Relaxed structures from a DFT study of the aqueous cleavage of the Si-O bond of SiH2(GeH3)-OH (a cluster model of SiGe) by OH⁻; 3 further explicit waters

They can include metastable forms and fragments. Learned potentials proposed many of the starting structures.

The reactants' complex (1 Ge, 13 H, 5 O and 1 Si atoms, charge -1, singlet), relaxed in B3LYP-D4 in a continuum of water:
20
pbc="F F F"
Ge 2.113 -0.992 -1.938
Si -0.268 -0.868 -1.634
O -0.653 -0.333 -0.161
O -2.228 1.736 0.23
O 1.286 0.543 1.41
O -1.557 -1.973 1.717
O -0.328 2.763 2.03
H 2.517 -1.411 -3.375
H 2.807 0.366 -1.664
H 2.775 -2.014 -0.982
H -0.799 0.01 -2.725
H -0.81 -2.235 -1.918
H -1.66 0.921 0.054
H -3.029 1.396 0.654
H 2.03 0.768 0.83
H 0.576 0.193 0.79
H -0.833 -2.044 2.356
H -1.204 -1.368 1.001
H 0.331 2.047 1.886
H -1.068 2.495 1.44

The products' complex (1 Ge, 13 H, 5 O and 1 Si atoms, charge -1, singlet), relaxed in B3LYP-D4 in a continuum of water:
20
pbc="F F F"
Ge 1.926 2.264 0.607
Si -0.321 1.825 -0.123
O 1.197 -1.438 0.723
O -1.519 -1.151 -2.069
O 0.425 -3.079 -1.431
O -0.691 0.259 -0.011
O -2.458 -0.621 1.759
H 2.344 3.744 0.414
H 2.965 1.41 -0.161
H 2.131 1.943 2.108
H -0.431 2.346 -1.523
H -1.22 2.695 0.701
H 0.5 -0.761 0.461
H -1.239 -0.579 -1.288
H -0.299 -2.488 -1.739
H 0.791 -2.588 -0.662
H 2.044 -0.993 0.569
H -2.426 -1.425 -1.868
H -1.937 -1.087 2.429
H -1.781 -0.277 1.105

An intermediate (1 Ge, 13 H, 5 O and 1 Si atoms, charge -1, singlet), relaxed in B3LYP-D4 in a continuum of water:
20
pbc="F F F"
Ge -2.71 -1.356 1.785
Si -0.844 -0.852 -0.027
O -0.046 0.22 1.018
O 3.052 -0.348 -0.417
O 0.826 2.022 -2.116
O 1.863 2.177 0.514
O 0.419 -0.529 -1.24
H -3.727 -2.37 1.128
H -3.724 -0.267 2.318
H -2.407 -2.118 3.135
H -0.604 -2.324 0.004
H -1.974 -0.395 -0.885
H -0.493 0.337 1.867
H 2.961 0.538 -0.019
H 1.483 1.964 -2.827
H 0.653 1.08 -1.852
H 1.626 2.335 -0.424
H 1.19 1.511 0.783
H 2.132 -0.522 -0.731
H 0.323 -1.102 -2.015
